First-principles data

Ni₂W₇Fe [Amm2, orthorhombic] / WC (remark: doubtful: it includes the strain energy of another functional's geometry) / energy of mixing from Fe4Ni and W4Ni in the Fmmm structure: 60.78 meV/atom